CaZnAs in C2/m, (010) surface, 12.6 Å film
functional: r2SCAN
mean distance to the nearest neighbour: 2.644 Å
distance between the film's outermost nuclei: 10.70 Å
shortest distance between two atoms: 2.412 Å

ZrPd12Bi3 in P4/mmm, neutral O interstitial, 32-atom cell
functional: r2SCAN
largest shift of a host atom: 0.337 Å

BaSrPd2Zn2 in P-3m1
functional: HSEsol
density of states within about 0.4 eV of the Fermi level: 0.341 states/eV per atom

zirconium disilicide (ZrSi2) in C2/c, #15, vanadium-for-Zr substitution, sublattice concentration 1/10
functional: r2SCAN
density of states within about 0.4 eV of the Fermi level: 0.308 states/eV per atom